Calculated properties

AuInSnSe3 (space group Cmcm), hole carriers by r²SCAN+SOC (remark: The undoped crystal's own electrons and holes change the coefficient by 10 μV/K or more up to 10¹⁹ per cm³ at 600 K and up to 10¹⁹ at 900 K, and the second set's often at heavier doping and lower temperature too. Those values hang on the gap, and on giving electrons and holes the same relaxation time. r2SCAN usually makes a gap too narrow. HSE06 gives these bands a gap of 0.63 eV) => Seebeck coefficient α for a doping density of 1e+18/cm³ at room temperature 435 μV/K, Seebeck coefficient α for a doping density of 1e+19/cm³ at room temperature 243 μV/K, Seebeck coefficient α for a doping density of 1e+20/cm³ at room temperature 89 μV/K, Seebeck coefficient α for a doping density of 1e+21/cm³ at room temperature 17 μV/K
tetragonal NH6PO4, hole carriers by HSE06+SOC (remark: The holes are so heavy that they may hop rather than move in bands, which the calculation assumes) => Seebeck coefficient α for a doping density of 1e+18/cm³ at room temperature 802 μV/K, Seebeck coefficient α for a doping density of 1e+19/cm³ at room temperature 604 μV/K, Seebeck coefficient α for a doping density of 1e+20/cm³ at room temperature 406 μV/K, Seebeck coefficient α for a doping density of 1e+21/cm³ at room temperature 214 μV/K